{"formula": "BaK2O2", "sg": "P-3m1", "xc": "DFT-r2SCAN", "lowest q = 0 optical phonon frequency ν_opt (minus sign if imaginary) [1/cm]": 63.03}
{"formula": "N2OTi6", "sg": "P-31m", "xc": "DFT-PBEsol", "lowest q = 0 optical phonon frequency ν_opt (minus sign if imaginary) [1/cm]": 188.6}
{"formula": "C2NTi3", "sg": "P-3m1", "case": "uniaxial [1-100] strain of +0.8%", "xc": "GFN1-xTB (tight binding)", "atomic volume [Å³ per atom]": 9.7}
{"formula": "BaGa2LaO6", "sg": "Fm-3m", "xc": "DFT-r2SCAN", "formation energy [eV per atom]": -2.51}